Computed values

At the optB88-vdW level, a (110)-oriented surface of V-Fe-Pt compound VFe4Pt5 (P4/mmm) (film thickness 7.6 Å) (remark: doubtful) shows a magnetic moment of 1.40 μB/atom.
According to r2SCAN meta-GGA, Mn2Pd12BiSb (manganese palladium bismuth antimonide) (I4/mmm) has a magnetic moment of 0.62 μB/atom.